[PBEsol] cubic diamond (C): computed band gap = 4.03 eV; vs lab value: band gap 5.4 eV (diamond, 298 K)
[PBE] AgKSc₂Te₄ (No. 10): computed band gap = 0.43 eV
[BLYP] Cs2MnSnTe4 (Fddd), +3.6% uniaxial strain along [010], other dimensions held: net magnetization = 0.62 μ_B/atom
[PBEsol] GeSi2C2Sn (P3m1): near-Fermi-level density of states (DOS, window half-width ≈ 0.2 eV) = 0.139 states/eV per atom